Computed values

Within HSE06, Ga4Al2N4SbP (Cm) (remark: doubtful: the cell and its end members may not have kept one structure) is found to have an E_mix (ref. Ga2AlN2P and Ga2AlN2Sb, both Imm2) of 39.30 meV per atom.
CsPbSbBr6 (P312) was studied in HSE06+BSE, where its ground-state direct-exciton binding energy equals 0.964 eV and its first bright exciton energy EX equals 2.738 eV.